Computed values

Compound, Space group, System, Method, Remark, Formation energy [eV]
Nb2Ti5HfN8, I4/mmm, "neutral V_N center (next to 1 Hf, 2 Nb and 3 Ti), 32-atom cell, from the pure elements", N12, doubtful: it includes the strain energy of another functional's geometry, 2.15
AlIn2N2As, P3m1, "neutral H_i center, 24-atom cell, from the pure elements", DFT (LDA), doubtful: it includes the strain energy of another functional's geometry, 0.32